First-principles data

a free-standing (001) film of 2 cation layers cut from antipolar orthorhombic (Pbca) ZrO2, indexed on a 10.1 × 5.3 × 5.1 Å cell, bare; one-shot HSE06 on r²SCAN+rVV10 orbitals and geometries (remark: not checked against measurements; the film left that phase as it relaxed, and what it became depends on the search; the k-mesh can miss a band edge); ionisation energy (mean of both faces) 8.28 eV; electron affinity (mean of both faces) 2.68 eV; computed band gap (counting any surface states) 5.6 eV
free-standing (111) slab of polar orthorhombic (Pca21) HfO$_2$ with 5 cation layers, polar axis ∥ c, adsorbate-free; r²SCAN+rVV10 (remark: not checked against measurements; the k-mesh can miss a band edge); ionisation energy (polarization's positive face) 5.02 eV; ionisation energy (polarization's negative face) 7.25 eV; electron affinity (polarization's positive face) 2.20 eV; electron affinity (polarization's negative face) 4.43 eV; computed band gap (counting any surface states) 2.8 eV
a free-standing (101) film of 8 cation layers cut from polar orthorhombic (Pca21) Hf0.5Zr0.5O2, polar axis c, Hf and Zr in alternate planes, at -3% biaxial strain, with 1 × (OH⁻ added on the positive face and H⁺ added on the negative face) per 35 Å² cell; one-shot HSE06 on r²SCAN+rVV10 orbitals and geometries (remark: this method missed its lab check; sensitive to the arrangement of H; the k-mesh can miss a band edge); ionisation energy (from the bulk band edge, polarization's positive face) 7.14 eV; ionisation energy (from the bulk band edge, polarization's negative face) 7.13 eV